Calculated properties

When vanadium (V, which isn't a vacancy) on Zr's site in monoclinic ZrO2 in P21/c (net spin 1 μB at charge 0 and 2 μB at charge -1) is calculated with DFT (r2SCAN) (remark: the host also self-traps holes; such energies were too low in their lab check), the vertical emission energy if radiative (hole capture at charge -1) is 1.17 eV and the vertical photoionization energy (hole release from charge 0) is 3.16 eV.

When a titanium vacancy defect in rutile (titania) (net spin 2 μB at charge 0 and 1 μB at charge -1) is calculated with DD-r2SCAN (remark: one charge is never the lowest (negative U); depends on the cell's size; such values missed their lab check), the vertical emission energy if radiative (electron capture at charge 0) is 0.41 eV.

When a hydrogen–oxygen defect pair (H_i–O_N) in hexagonal gallium(III) nitride (net spin 1 μB at charge +1 and 0 μB at charge 0, in a metastable form at charge +1) is calculated with DFT (r2SCAN) (remark: one charge is never the lowest (negative U); the pair isn't bound at some charges; such energies were too low in their lab check), the vertical emission energy if radiative (electron capture at charge +1) is 0.67 eV and the vertical photoionization energy (hole release from charge +1) is 1.70 eV.

When a vacancy–lithium defect pair (Vac_O–Li_Ga) in β-gallia (on the O site with 3 Ga neighbours at a mean 1.91 Å and the Ga site with 6 O neighbours at a mean 2.00 Å, net spin 1 μB at charge -1 and 0 μB at charge -2, in a metastable form at charge -2) is calculated with DD-r2SCAN (remark: one charge is never the lowest (negative U); the host also self-traps holes; such values missed their lab check), the vertical emission energy if radiative (hole capture at charge -2) is 2.32 eV.

When a fluorine–silicon defect pair (F_i–Si_C) in 4H-silicon carbide (on the hexagonal site of C, net spin 1 μB at charge 0 and 0 μB at charge -1) is calculated with hybrid DFT (HSE06) (remark: one charge is never the lowest (negative U); such energies were too low in their lab check), the vertical emission energy if radiative (electron capture at charge 0) is 1.24 eV, the vertical photoionization energy (electron release from charge -1) is 2.50 eV, the vertical emission energy if radiative (hole capture at charge -1) is 0.64 eV and the vertical photoionization energy (hole release from charge 0) is 1.90 eV.

We ran HISS on a tantalum–nitrogen defect pair (Ta_Hf–N_O) in monoclinic hafnium dioxide in P21/c (on the O site with 3 Hf neighbours at a mean 2.08 Å, net spin 1 μB at charge +3 and 0 μB at charge +2, in a metastable form at charge +2) (remark: one charge is never the lowest (negative U); the pair isn't bound at some charges; the host also self-traps holes; such values missed their lab check) and found that its vertical emission energy if radiative (hole capture at charge +2) is 0.97 eV and its vertical photoionization energy (hole release from charge +3) is 3.76 eV.

When a vacancy–aluminum defect pair (Vac_Ga–Al_Ga) in IGZO (InGaZnO4) in P2/m (with its cations ordered, net spin 0 μB at charge -1 and 1 μB at charge -2, in a metastable form at charge -1) is calculated with hybrid DFT (HSE06) (remark: one charge is never the lowest (negative U); a lower electronic state was found; such energies were too low in their lab check), the vertical emission energy if radiative (electron capture at charge -1) is 2.33 eV and the vertical photoionization energy (hole release from charge -1) is 0.69 eV.

When a gallium antisite on the arsenic site in zinc-blende gallium(III) arsenide in F-43m (net spin 3 μB at charge +1 and 2 μB at charge 0) is calculated with DD-r2SCAN (remark: the spin is unsure; such values missed their lab check), the vertical emission energy if radiative (electron capture at charge +1) is 1.00 eV and the vertical photoionization energy (hole release from charge +1) is 0.35 eV.

We ran DD-r2SCAN on mercury incorporated on the aluminum sublattice in α-aluminium oxide in R-3c (net spin 1 μB at charge +2 and 2 μB at charge +1) (remark: such values missed their lab check) and found that its vertical emission energy if radiative (electron capture at charge +2) is 7.84 eV, its vertical photoionization energy (electron release from charge +1) is 10.09 eV, its vertical emission energy if radiative (hole capture at charge +1) is 0.06 eV and its vertical photoionization energy (hole release from charge +2) is 2.31 eV.

When platinum incorporated on the magnesium sublattice in periclase (magnesia) (net spin 1 μB at charge +1 and 2 μB at charge 0) is calculated with HISS (remark: a lower electronic state was found; such values missed their lab check), the vertical emission energy if radiative (electron capture at charge +1) is 2.03 eV, the vertical photoionization energy (electron release from charge 0) is 5.69 eV, the vertical emission energy if radiative (hole capture at charge 0) is 2.12 eV and the vertical photoionization energy (hole release from charge +1) is 5.78 eV.

We ran HISS on silicon incorporated on the hafnium sublattice in ordered Hf0.5Zr0.5O2 in Pc (net spin 1 μB at charge -1 and 0 μB at charge -2) (remark: the host also self-traps holes; such values missed their lab check) and found that its vertical emission energy if radiative (hole capture at charge -2) is 4.30 eV.

We ran hybrid DFT (HSE06) on Al on Si's site next to C on Si's site in alpha-quartz SiO2 in P3221 (net spin 1 μB at charge 0 and 0 μB at charge -1) (remark: such energies were too low in their lab check) and found that its vertical emission energy if radiative (electron capture at charge 0) is 3.23 eV, its vertical photoionization energy (electron release from charge -1) is 7.20 eV, its vertical emission energy if radiative (hole capture at charge -1) is 0.62 eV and its vertical photoionization energy (hole release from charge 0) is 4.59 eV.

We ran DD-r2SCAN on a vacancy of In next to a vacancy of O in bixbyite In2O3 in Ia-3 (on the In site with 6 O neighbours at a mean 2.19 Å, net spin 1 μB at charge 0 and 0 μB at charge -1) (remark: one charge is never the lowest (negative U); such values missed their lab check) and found that its vertical emission energy if radiative (electron capture at charge 0) is 0.28 eV and its vertical photoionization energy (electron release from charge -1) is 2.68 eV.